DFT results

Crystal, System, Functional, Remark, Result
ZB GaN containing 8.33% zinc and 8.33% germanium (cation basis), "stress-free, one quasi-random Ga40Zn4Ge4N48 cell", r2SCAN+rVV10, -, mean Bader charge of Ga 1.66 e; mean Bader charge of Ge 2.05 e; mean Bader charge of Zn 1.11 e; mean Bader charge of N -1.64 e
"Y,F-codoped polar orthorhombic Hf0.5Zr0.5O2 (Pca2₁) with Y on 12.5% of cation sites and F on 6.25% of anion sites", "stress-free, one quasi-random Hf14Zr14Y4O60F4 cell, lowest unconstrained path found for polarization reversal in 32 formula units", LDA, not checked against measurements, switching barrier 31.2 meV per formula unit
Nb on W's site beside C on Se's site in free-standing monolayer 2H-WSe2, -, rev-vdW-DF2, "a lower bound, as the guest's own compounds aren't counted; not checked against measurements", "formation energy when neutral (W-rich, with Nb from bcc Nb and C from graphite) 1.47 eV; formation energy when neutral (Se-rich, with Nb from bcc Nb and C from graphite) 0.73 eV"
solid C10H20ClN2Sb (SMILES CC(C)(C)[N]1C=C[N](C(C)(C)C)[Sb]1[Cl]), "molecular crystal, space group Pbca, 8 formula units per primitive cell", rev-vdW-DF2, "this method missed its lab check on differences between like compounds; melting and decomposition are ignored; the crystal's bond lengths may be wrong, to judge by measurements; the molecule's bonding changes as it leaves the crystal; this functional's sublimation energies depend on the pseudopotentials", log10 of the vapor pressure in Pa (25 °C) -3.4; log10 of the vapor pressure in Pa (100 °C) 0.5; log10 of the vapor pressure in Pa (150 °C) 2.3; log10 of the vapor pressure in Pa (200 °C) 3.7; sublimation temperature at a vapor pressure of 1 Torr 417 K